DFT results

According to r2SCAN+rVV10, the reaction [C6H6N]* + MoO2Cl2 → Cl* + [C6H6N]MoO2Cl at a full inhibitor layer of aniline (bound by aniline + OH* → C6H6N* + H2O; 4.5 per nm²) on amorphous Al2O3 surface with an OH density of 7.2 nm⁻² (1.11 nm² cell) (remark: not checked against measurements; one patch of a glass that a learned potential made; the slab has a lower form) has a reaction energy (from the separated reactants to the separated products) of 0.13 eV.
According to rev-vdW-DF2//r2SCAN+rVV10, the reaction Hf(NMe2)4 → Hf(NMe2)3* + NMe2* (dissociative adsorption) on GaN(10-10) surface without adsorbates (0.99 nm² cell) (remark: not checked against measurements; other bonds change too) has a reaction energy (from the separated reactants to the product) of -3.75 eV.
At the r2SCAN+rVV10//rev-vdW-DF2 level, hydrogen transfer from adsorbed BH2N(C(CH3)(NCH3))(CH3) to the Ru(0001) surface leaving adsorbed BHN(C(CH3)(NCH3))(CH3) (remark: not checked against measurements) shows a reaction energy (each species adsorbed separately) of -0.11 eV.
According to r2SCAN+rVV10, the ligand transfer F* + SiHCl(CH3)2 → Cl* + SiHF(CH3)2, which hands Cl to a top Hf atom (originally bonded to 5 F and 3 O) on HfO2(-111) (monoclinic, fluorinated surface, 18.3 F/nm²) (1.31 nm² cell) (remark: not checked against measurements; the ligand ends on another atom; the starting site has a lower form; the surface is metastable, as it has a lower form) has a reaction energy (from the separated reactants to the separated products) of 0.06 eV.
At the rev-vdW-DF2 level, Al–Br scission on Al/Sc-terminated Al3Sc(111) (*Al(N(CH3)2)Br → *Al(N(CH3)2) + *Br) (remark: this method puts whole depositions too far uphill) shows a reaction energy (each species adsorbed separately) of 0.20 eV.
According to r2SCAN+rVV10//rev-vdW-DF2, the WSi2(112) surface reaction WCl5* → WCl4* + Cl* (tetragonal structure, Si-terminated slab, 14.5 at./nm² of preadsorbed Si) (1.24 nm² cell) (remark: this method puts whole depositions too far uphill; the surface itself rearranges; an adsorbed state may be short-lived; the search may have missed a lower arrangement of the layer) has a reaction energy (each species adsorbed separately) of -0.74 eV.
According to rev-vdW-DF2, CH2CCHCCH(a) → CH2CCHCC(a) + H(a) on RhAl(110)-Al/Rh (remark: not checked against measurements) has a reaction energy (each species adsorbed separately) of 0.51 eV.
According to r2SCAN+rVV10//rev-vdW-DF2, dissociation of adsorbed CH3CHCH into CH3CCH* and H* on Si-terminated NbSi2(10-12) (remark: not checked against measurements) has a reaction energy (each species adsorbed separately) of -0.24 eV.